Calculated properties

Q: What does HSE06 on r2SCAN geometries give for an O atom (bonded to 2 In and 1 Ga; 3.03 Å from the defect) at interstitial H (charge +1; as a hydroxyl; nearest metals Ga at 2.4 Å, Ga at 2.5 Å, Ga at 2.5 Å, Ga at 2.7 Å and In at 3.2 Å) in In-Ga-Zn oxide (amorphous, 1:3:2 metal atomic ratio) (remark: such values missed their lab check; a learned potential made the glass)?
A: The ¹⁷O C_Q is 5.95 MHz.

Task: estimate the LAK on r2SCAN geometries result for an O atom (bonded to 2 Ga and 2 Zn; 2.78 Å from the defect) at an O vacancy holding two H (charge +2; as one H on metal and a hydroxyl; the missing O was bonded to 2 Ga and 1 Zn; nearest metals Ga at 1.8 Å, Ga at 1.9 Å, Zn at 2.3 Å, Zn at 2.7 Å and Zn at 3.6 Å) in amorphous Ga-Zn-O with Ga:Zn = 1:2 (remark: such values missed their lab check; a learned potential made the glass).
Answer: ¹⁷O C_Q -3.36 MHz

Task: estimate the DFT-r2SCAN result for an O atom (bonded to 2 In and 1 Ga; 2.91 Å from the defect) at interstitial H (charge -1; as a hydroxyl; nearest metals In at 2.6 Å, In at 2.6 Å, In at 2.8 Å, Zn at 3.1 Å and In at 3.2 Å) in In-Ga-Zn oxide (amorphous, 2:2:1 metal atomic ratio) (remark: such values missed their lab check; a learned potential made the glass; metals trap two of the electrons, and in HSE06 such forms are almost never as stable as charge +1; includes a lasting rearrangement of the glass).
Answer: ¹⁷O C_Q 4.28 MHz and η (EFG) 0.79

Q: What does DFT-r2SCAN give for an O atom (bonded to 1 In, 2 Ga and 1 Zn at 1.92 to 2.28 Å) in In-Ga-Zn oxide (amorphous, 3:1:1 metal atomic ratio) (defect-free, melt-quenched sample 2) (remark: such values missed their lab check; a learned potential made the glass)?
A: The ¹⁷O C_Q is -2.25 MHz and the η (EFG) is 0.54.

Q: What does DFT-r2SCAN give for an O atom (bonded to 3 Ga; 3.12 Å from the defect) at interstitial H (charge -1; as H on metal; nearest metals Ga at 1.5 Å, Ga at 3.0 Å, Ga at 3.1 Å, Ga at 3.1 Å and Ga at 3.2 Å) in amorphous Ga2O3 (remark: such values missed their lab check; a learned potential made the glass; usually not the lowest form at this charge)?
A: The ¹⁷O C_Q is 5.76 MHz and the η (EFG) is 0.51.

Q: What does r2SCAN with semicore states give for an O atom (bonded to 3 Ga at 1.87 to 2.05 Å) in amorphous InGaZnO4 (defect-free, quenched sample 3) (remark: such values missed their lab check; a learned potential made the glass)?
A: The ¹⁷O C_Q is 4.72 MHz.

Task: estimate the DFT-r2SCAN result for an O atom (bonded to 1 In and 2 Zn; 2.42 Å from the defect) at an O vacancy holding one H (charge -1; as H on metal; the missing O was bonded to 2 In and 2 Zn; nearest metals Zn at 1.6 Å, In at 1.9 Å, Zn at 2.3 Å, In at 2.8 Å and Zn at 3.5 Å) in In-Ga-Zn oxide (amorphous, 1:1:2 metal atomic ratio) (remark: such values missed their lab check; a learned potential made the glass; metals trap two of the electrons, and in HSE06 such forms are almost never as stable as charge +1).
Answer: ¹⁷O C_Q 3.89 MHz and η (EFG) 0.13

Q: What does HSE06 on r2SCAN geometries give for an O atom (bonded to 2 In and 2 Zn; 3.18 Å from the defect) at an O vacancy holding one H (charge -1; as H on metal; the missing O was bonded to 3 In and 1 Zn; nearest metals Zn at 1.7 Å, In at 2.1 Å, In at 2.4 Å, In at 2.5 Å and In at 3.5 Å) in In-Ga-Zn oxide (amorphous, 3:1:2 metal atomic ratio) (remark: such values missed their lab check; a learned potential made the glass; it may ionize in a larger cell; metals trap two of the electrons, and in HSE06 such forms are almost never as stable as charge +1; the sign means little, as η is near 1)?
A: The ¹⁷O C_Q is 1.63 MHz.

Task: estimate the LAK on r2SCAN geometries result for an O atom (bonded to 4 Zn; to 5 Zn without the defect; 1.77 Å from the defect) at an O vacancy holding two H (charge +2; as one H on metal and a hydroxyl; the missing O was bonded to 2 In and 2 Zn; nearest metals Zn at 1.8 Å, Zn at 2.3 Å, In at 2.5 Å, In at 2.6 Å and Zn at 2.8 Å) in amorphous In-Zn-O with In:Zn = 1:3 (remark: such values missed their lab check; a learned potential made the glass).
Answer: ¹⁷O C_Q -3.15 MHz

Q: What does LAK on r2SCAN geometries give for an O atom (bonded to 3 In at 2.06 to 2.25 Å) in amorphous In-Ga-Zn oxide (In:Ga:Zn = 4:2:3) (defect-free, quenched sample 6) (remark: such values missed their lab check; a learned potential made the glass)?
A: The ¹⁷O C_Q is -4.11 MHz.

Q: What does LAK on r2SCAN geometries give for an O atom (bonded to 3 In and 1 Zn at 1.95 to 2.47 Å) in amorphous In-Zn-O with In:Zn = 5:1 (defect-free, melt-quenched sample 1) (remark: such values missed their lab check; a learned potential made the glass)?
A: The ¹⁷O C_Q is -2.98 MHz.

Q: What does LAK on r2SCAN geometries give for an O atom (bonded to 1 In and 2 Ga; 3.56 Å from the defect) at interstitial H (charge -1; as H on metal; nearest metals Ga at 1.7 Å, In at 2.0 Å, In at 2.7 Å, Ga at 3.0 Å and In at 3.6 Å) in amorphous In-Ga-O with In:Ga = 1:1 (remark: such values missed their lab check; a learned potential made the glass; usually not the lowest form at this charge)?
A: The ¹⁷O C_Q is 5.11 MHz.

Q: What does LAK on r2SCAN geometries give for an O atom (bonded to 2 In and 1 Ga; 3.78 Å from the defect) at interstitial H (charge +1; as a hydroxyl; nearest metals Ga at 2.4 Å, In at 2.4 Å, Zn at 2.5 Å, Ga at 2.6 Å and Ga at 2.9 Å) in In-Ga-Zn oxide (amorphous, 2:3:1 metal atomic ratio) (remark: such values missed their lab check; a learned potential made the glass; the sign means little, as η is near 1)?
A: The ¹⁷O C_Q is 4.14 MHz.

Task: estimate the DFT-r2SCAN result for an O atom (neighbours Ga at 1.93 Å (which has 4 O), Zn at 2.02 Å (3 O), Zn at 2.13 Å (4 O), In at 2.14 Å (5 O); 2.79 Å from the defect) at an O vacancy holding one H (charge +1; as H on metal; the missing O was bonded to 1 In, 1 Ga and 2 Zn; nearest metals Ga at 1.8 Å, Zn at 2.0 Å, Zn at 2.4 Å, In at 2.6 Å and Zn at 3.5 Å) in In-Ga-Zn oxide (amorphous, 2:1:3 metal atomic ratio) (remark: such values missed their lab check; a learned potential made the glass).
Answer: ¹⁷O C_Q 4.42 MHz and η (EFG) 0.85

Task: estimate the LAK on r2SCAN geometries result for an O atom (bonded to 4 In; 3.55 Å from the defect) at interstitial H (charge +1; as a hydroxyl; nearest metals In at 2.5 Å, In at 2.6 Å, In at 2.9 Å, In at 3.2 Å and Zn at 3.2 Å) in amorphous In-Zn oxide (In:Zn = 1:1) (remark: such values missed their lab check; a learned potential made the glass; includes a lasting rearrangement of the glass; the sign means little, as η is near 1).
Answer: ¹⁷O C_Q 2.50 MHz

Task: estimate the DFT-r2SCAN result for an O atom (bonded to 1 In and 3 Zn; 2.77 Å from the defect) at interstitial H (charge +1; as a hydroxyl; nearest metals Zn at 2.4 Å, Zn at 2.6 Å, Zn at 2.6 Å, In at 2.7 Å and Zn at 2.8 Å) in amorphous In-Zn-O with In:Zn = 1:2 (remark: such values missed their lab check; a learned potential made the glass).
Answer: ¹⁷O C_Q 2.32 MHz and η (EFG) 0.47

Task: estimate the DFT-r2SCAN result for an O atom (bonded to 3 In; to 4 In without the defect; 3.12 Å from the defect) at an O vacancy holding one H (charge +1; as H on metal; the missing O was bonded to 4 In; nearest metals In at 2.1 Å, In at 2.2 Å, In at 2.6 Å, In at 3.0 Å and In at 3.5 Å) in amorphous In-Zn oxide (In:Zn = 2:1) (remark: such values missed their lab check; a learned potential made the glass; the sign means little, as η is near 1).
Answer: ¹⁷O C_Q 3.06 MHz and η (EFG) 0.97

Task: estimate the HSE06 on r2SCAN geometries result for an O atom (bonded to 3 In; 3.03 Å from the defect) at an O vacancy holding two H (charge 0; as two H on metals; the missing O was bonded to 4 In; nearest metals In at 2.0 Å, In at 2.2 Å, In at 2.3 Å, In at 2.6 Å and In at 3.7 Å) in amorphous In2O3 (remark: such values missed their lab check; a learned potential made the glass).
Answer: ¹⁷O C_Q 4.25 MHz

Task: estimate the LAK on r2SCAN geometries result for an O atom (bonded to 3 In; to 3 In and 1 Zn without the defect; 3.44 Å from the defect) at an O vacancy (charge +2; the missing O was bonded to 2 In and 1 Ga; nearest metals In at 2.2 Å, Ga at 2.9 Å, Zn at 3.2 Å, In at 3.4 Å and Ga at 3.8 Å) in In-Ga-Zn oxide (amorphous, 2:1:1 metal atomic ratio) (remark: such values missed their lab check; a learned potential made the glass).
Answer: ¹⁷O C_Q 5.69 MHz

Task: estimate the LAK on r2SCAN geometries result for an O atom (bonded to 3 In and 1 Zn; 3.34 Å from the defect) at interstitial H (charge -1; as H on metal; nearest metals In at 1.8 Å, In at 2.1 Å, In at 2.9 Å, In at 2.9 Å and In at 3.2 Å) in amorphous In-Ga-Zn oxide (In:Ga:Zn = 10:1:1) (remark: such values missed their lab check; a learned potential made the glass; usually not the lowest form at this charge).
Answer: ¹⁷O C_Q 3.32 MHz

Q: What does DFT-r2SCAN give for an O atom (bonded to 1 In, 1 Ga and 2 Zn; 3.47 Å from the defect) at an O vacancy (charge 0; the missing O was bonded to 2 In, 1 Ga and 1 Zn; nearest metals Zn at 1.8 Å, In at 1.8 Å, Ga at 2.3 Å, In at 2.6 Å and Zn at 3.3 Å) in amorphous In-Ga-Zn oxide (In:Ga:Zn = 1:3:6) (remark: such values missed their lab check; a learned potential made the glass; it may ionize in a larger cell)?
A: The ¹⁷O C_Q is -2.39 MHz and the η (EFG) is 0.59.

Q: What does HSE06 on r2SCAN geometries give for an O atom (bonded to 4 In; 3.04 Å from the defect) at an O vacancy holding one H (charge -1; as H on metal; the missing O was bonded to 3 In and 1 Ga; nearest metals Ga at 1.3 Å, In at 1.7 Å, In at 2.6 Å, In at 2.6 Å and In at 3.7 Å) in amorphous In-Ga-O with In:Ga = 3:1 (remark: such values missed their lab check; a learned potential made the glass; metals trap two of the electrons, and in HSE06 such forms are almost never as stable as charge +1)?
A: The ¹⁷O C_Q is 2.22 MHz.

Task: estimate the DFT-r2SCAN result for an O atom (bonded to 3 Ga; 1.85 Å from the defect) at an O vacancy (charge +2; the missing O was bonded to 3 Ga; nearest metals Ga at 2.0 Å, Ga at 2.1 Å, Ga at 2.2 Å, Ga at 2.9 Å and Ga at 3.5 Å) in amorphous In-Ga-Zn oxide (In:Ga:Zn = 1:4:1) (remark: such values missed their lab check; a learned potential made the glass; includes a lasting rearrangement of the glass).
Answer: ¹⁷O C_Q 5.59 MHz and η (EFG) 0.40